Q: What does r²SCAN give for Al4 Cu1 Ti1 [Cmmm]?
A: The density of states within about 0.2 eV of the Fermi level is 0.455 states/eV per atom.

Q: What does rSCAN give for LaFe2Si [R-3m]?
A: The density of states within about 0.2 eV of the Fermi level is 0.733 states/eV per atom, the mean Fermi velocity is 3.647 10⁵ m/s, the spin polarisation near the Fermi level is -12.31 % and the largest spin moment on one atom is 2.123 μB.

Task: estimate the r²SCAN result for V2CuC [R3m] (on the lattice of V2RhC).
Answer: density of states within about 0.2 eV of the Fermi level 0.895 states/eV per atom, mean Fermi velocity 2.402 10⁵ m/s, Drude plasma energy (mean over directions) 4.015 eV, Drude plasma energy (in the basal plane) 4.047 eV, Drude plasma energy (along c) 3.951 eV and resistivity times mean free path, ρλ (mean over directions) 8.609 10⁻¹⁶ Ω m²

Q: What does HSE06 give for Sb2 Ti6 Zn1 [P-62m]?
A: The density of states within about 0.2 eV of the Fermi level is 0.534 states/eV per atom.

Task: estimate the rev-vdW-DF2 result for S1 Sn1 Te1 [C2/m] (+0.8% biaxial strain in the (100) plane).
Answer: density of states within about 0.2 eV of the Fermi level 0.314 states/eV per atom, energy relative to the unstrained cell 0.985 meV/atom and mean in-plane stress, positive in tension 0.573 GPa

Q: What does SCAN+rVV10 give for Ir1 Ti1 Zn2 [F-43m]?
A: The density of states within about 0.2 eV of the Fermi level is 0.692 states/eV per atom and the mean Fermi velocity is 3.546 10⁵ m/s.

Task: estimate the LAK result for Ni1 P1 Rh1 [F-43m].
Answer: density of states within about 0.2 eV of the Fermi level 0.547 states/eV per atom and mean Fermi velocity 4.386 10⁵ m/s

Task: estimate the PBEsol result for Ti4NbCo [P4/mmm] (+6.75% shear strain between [001] and [100]).
Answer: density of states within about 0.2 eV of the Fermi level 1.154 states/eV per atom, spin polarisation near the Fermi level -0.56 %, energy relative to the unstrained cell 11.74 meV/atom and shear stress 3.393 GPa